At the r²SCAN+rVV10 level, Au15GdSe16 [P2/m] shows a volume of 23.8 Å³/atom.

According to DFT-r2SCAN, Pd2MgLi2 [I4/mmm] has a volume of 14.7 Å³/atom.

At the DFT-r2SCAN level, Zr3As2 [Pnma] shows a volume of 20.2 Å³/atom.

According to DFT-r2SCAN, Ta41Sb8Se8 [P4/mmm] has a volume of 20.9 Å³/atom.

At the r²SCAN+U level, MnMg2GeO6 [R3] shows a volume of 9.4 Å³/atom.

At the DFT-r2SCAN level, HfY2O5 [C2/c] shows a volume of 13.6 Å³/atom.

According to DFT-r2SCAN, Al3NiHf2 [R-3m] has a volume of 16.1 Å³/atom.

According to DFT-r2SCAN, IrSc6O12 [R-3] has a volume of 11.3 Å³/atom.

At the DFT-r2SCAN level, Ca2SrBr2F4 [I4/mmm] shows a volume of 19.0 Å³/atom.

According to DFT-r2SCAN, NbAlO3 [P-62m] has a volume of 10.5 Å³/atom.

According to r²SCAN+rVV10, Sc2Sr3O5Te [P4/mmm] has a volume of 17.1 Å³/atom.

According to r²SCAN+rVV10, Gd3KO2NBr3 [Fmmm] has a volume of 23.6 Å³/atom.

According to DFT-r2SCAN, Ca3O [P-3m1] (without spin polarization) has a volume of 26.0 Å³/atom.

According to DFT-r2SCAN, Sc6N5 [C2/m] has a volume of 12.6 Å³/atom.

According to r²SCAN+rVV10, Ca3TeO6 [P21/c] has a volume of 12.8 Å³/atom.

At the DFT-r2SCAN level, Co4SiSb2 [P6_3/mmc] shows a volume of 14.4 Å³/atom.